DFT results

GGA-PBEsol gives MnGa in P213 a N(E) within ~0.2 eV of EF of 0.883 states/eV per atom, a DOS spin polarization near EF of -24.77 % and a largest atomic spin magnetic moment of 2.090 μ_B.

GGA-PBEsol predicts that IrNiCu2 in Pmm2 has a N(E) within ~0.2 eV of EF of 1.201 states/eV per atom, a mean Fermi velocity ⟨vF⟩ of 2.418 10⁵ m/s, a modulus of rigidity (Hill average) of 79.92 GPa, a Young's modulus E in the Hill approximation of 214.2 GPa, a Drude plasma energy ħω_p averaged over directions of 4.963 eV and a ⟨ρλ⟩ (orientational average) of 7.460 10⁻¹⁶ Ω m².

AM05+U gives Ba2IrZnO6 in Fm-3m (at 6 GPa) (remark: not the ground state) a N(E) within ~0.2 eV of EF of 0.547 states/eV per atom, a DOS spin polarization near EF of 16.87 % and a largest atomic spin magnetic moment of 1.002 μ_B.

HISS gives Co1 Fe2 Ni2 Pt1 in P4mm (-1.6% isotropic strain within the (110) plane) (remark: doubtful: it relaxed to a cell whose proportions differ from the given one's by over 8%) a N(E) within ~0.2 eV of EF of 0.262 states/eV per atom, a DOS spin polarization near EF of -19.39 %, a largest atomic spin magnetic moment of 3.434 μ_B, a strain energy per atom of -37.00 meV atom⁻¹ and a mean biaxial stress (tension positive) of -1.521 GPa.

PBEsol+SOC gives Ni1 Pd5 in P4/mmm a N(E) within ~0.2 eV of EF of 1.761 states/eV per atom, a largest atomic spin magnetic moment of 0.859 μ_B and a highest atom-resolved orbital moment mL in absolute value of 0.090 μ_B.

GGA-PBEsol predicts that LaRu2Ga2B in P4/mmm has a N(E) within ~0.2 eV of EF of 0.278 states/eV per atom, a modulus of rigidity (Hill average) of 103.4 GPa, a Young's modulus E in the Hill approximation of 252.7 GPa, an elastic constant C11 of 359.7 GPa, an elastic constant C12 of 89.69 GPa and an elastic constant C13 of 59.56 GPa.

r²SCAN gives ZrPdGa in P-6m2 (remark: doubtful) a N(E) within ~0.2 eV of EF of 0.650 states/eV per atom.

AM05 predicts that V3Si in P4/mmm has a N(E) within ~0.2 eV of EF of 0.953 states/eV per atom and a mean Fermi velocity ⟨vF⟩ of 2.379 10⁵ m/s.